First-principles data

α-quartz SiO2(0001) with 9.7 geminal silanols per nm², C atom (in C2H6Al; bonded to 3 H and Al; one of 2 alike) of the adsorbed product of the step O-H* + AlMe3 → O-AlMe2* + CH4, coverage 0.70 per nm² by r2SCAN+rVV10 (remark: the product may have lower forms) → shortest bond length C-H 1.09 Å, longest bond length C-H 1.10 Å, bond length C-Al 1.95 Å, height above the adsorbate-free surface's top heavy atom 2.0 Å
amorphous Ta2O5 with 4.7 OH groups/nm², C atom (in C9H17N2Zr; bonded to 3 H and N; one of 4 alike) of the adsorbed product of the step O-H* + ZrCp(NMe2)3 → O-Zr(C5H5)(NMe2)2* + HNMe2, at a coverage of 0.79/nm² by r2SCAN+rVV10 (remark: one small patch, and a learned potential made the glass; the surface is metastable, as it has a lower form; the product may have lower forms) → shortest bond length C-H 1.09 Å, longest bond length C-H 1.10 Å, bond length C-N 1.44 Å, height above the adsorbate-free surface's top heavy atom 3.9 Å
bare Mo(110), C atom (bonded to 3 H and Si; one of 3 alike) of intact adsorbed SiMe3F, coverage 0.89 per nm² by r2SCAN+rVV10 (remark: at best metastable, as a reacted form is lower) → shortest bond length C-H 1.09 Å, longest bond length C-H 1.10 Å, bond length C-Si 1.85 Å, height above the adsorbate-free surface's top heavy atom 3.7 Å
bare Au(111), C atom (in C3H9Si; bonded to 3 H and Si; one of 3 alike) of the adsorbed product of the step SiMe3(NMe2) → SiMe3* + NMe2*, coverage 0.86 per nm² by r2SCAN+rVV10 (remark: the real surface's full reconstruction is left out; the product may have lower forms) → shortest bond length C-H 1.09 Å, longest bond length C-H 1.10 Å, bond length C-Si 1.87 Å, height above the adsorbate-free surface's top heavy atom 3.3 Å
TiSi2(001) (Strukturbericht C54, clean surface), C atom (in C6H18HfN3; bonded to 3 H and N; C-N 1.45 Å) of reacted HfCp(NMe2)3 (split into C6H18HfN3 (on Si and Ti) and C5H5 (on Ti)), at a coverage of 0.64/nm² by r2SCAN+rVV10 (remark: the thin slab distorts; the surface is metastable, as it has a lower form; other products may be lower) → shortest bond length C-H 1.10 Å, longest bond length C-H 1.11 Å, height above the adsorbate-free surface's top heavy atom 4.9 Å
Ru(0001), with a quarter layer of O in hcp hollows (2×2), C atom (bonded to 2 H, N and C; one of 2 alike) of intact adsorbed HNEt2, coverage 0.99 per nm² by r2SCAN+rVV10 → shortest bond length C-H 1.09 Å, longest bond length C-H 1.10 Å, bond length C-N 1.49 Å, bond length C-C 1.51 Å, height above the adsorbate-free surface's top heavy atom 2.0 Å
clean Cu(110) surface, C atom (in C2H5Zn; bonded to 3 H and C) of the adsorbed product of the step ZnEt2 → ZnEt* + Et*, at a coverage of 0.93/nm² by r2SCAN+rVV10 (remark: the product may have lower forms) → shortest bond length C-H 1.09 Å, longest bond length C-H 1.10 Å, bond length C-C 1.53 Å, height above the adsorbate-free surface's top heavy atom 3.6 Å
hydroxylated monoclinic HfO2(001), with 7.6 bridging OH per nm², C atom (in C12H29N3Ta; bonded to 2 H, N and C; one of 4 alike) of the adsorbed product of the step O-H* + Ta(NtBu)(NEt2)3 → O-Ta(NtBu)(NEt2)2* + HNEt2, coverage 0.95 per nm² by r2SCAN+rVV10 (remark: the product may have lower forms) → shortest bond length C-H 1.09 Å, longest bond length C-H 1.10 Å, bond length C-N 1.47 Å, bond length C-C 1.52 Å, height above the adsorbate-free surface's top heavy atom 3.9 Å
bare (10-10) face of beta-Si3N4, C atom (in C2H5; bonded to 3 H and C) of reacted ZnEt2 (split into C2H5Zn (on N) and C2H5 (on Si)), at a coverage of 0.76/nm² by r2SCAN+rVV10 (remark: other products may be lower) → shortest bond length C-H 1.09 Å, longest bond length C-H 1.10 Å, bond length C-C 1.53 Å, height above the adsorbate-free surface's top heavy atom 2.8 Å
pristine In0.5Ga0.5As(110), C atom (bonded to 3 H and N; one of 2 alike) of intact adsorbed SiMe3(NMe2), at a coverage of 0.69/nm² by r2SCAN+rVV10 (remark: the alloy is an ordered stand-in) → shortest bond length C-H 1.09 Å, longest bond length C-H 1.10 Å, bond length C-N 1.48 Å, height above the adsorbate-free surface's top heavy atom 1.6 Å
pristine MgO(100), C atom (bonded to 3 H and N; one of 4 alike) of intact adsorbed Hf(NEtMe)4, at a coverage of 0.71/nm² by r2SCAN+rVV10 → shortest bond length C-H 1.09 Å, longest bond length C-H 1.10 Å, bond length C-N 1.46 Å, height above the adsorbate-free surface's top heavy atom 3.0 Å
pristine TiN(100), C atom (in C4H12NSi; bonded to 3 H and C; one of 2 alike) of the adsorbed product of the step SiH2(NEt2)2 → SiH2(NEt2)* + NEt2*, at a coverage of 0.86/nm² by r2SCAN+rVV10 (remark: the program warned about the relaxation's electronic state; the product may have lower forms) → shortest bond length C-H 1.09 Å, longest bond length C-H 1.10 Å, bond length C-C 1.52 Å, height above the adsorbate-free surface's top heavy atom 3.2 Å